Formula & Space group & Method & Result \\
\hline
ErFeO3 & Pnma & r2SCAN & Neel temperature without 4f moments 610 K; mean field temperature without 4f moments 831 K; Curie Weiss temperature without 4f moments -777 K; magnon bandwidth 95 meV; fastest magnon speed 33 km/s \\
Pr$_{3}$MoO$_{7}$ & #19 & r2SCAN+U & Neel temperature without 4f moments 16 K; mean field temperature without 4f moments 64 K; Curie Weiss temperature without 4f moments -58 K; magnon bandwidth 34 meV; fastest magnon speed 19 km/s; slowest magnon speed 3.6 km/s \\
SmCoGa$_{2}$ & #65 & r2SCAN & Neel temperature without 4f moments 398 K; mean field temperature without 4f moments 704 K; Curie Weiss temperature without 4f moments -386 K; magnon bandwidth 469 meV \\
Ba2NdCu2NbO8 & P4/mmm & r2SCAN & Neel temperature without 4f moments 208 K; mean field temperature without 4f moments 358 K; Curie Weiss temperature without 4f moments -299 K; magnon bandwidth 398 meV; fastest magnon speed 130 km/s; slowest magnon speed 13 km/s \\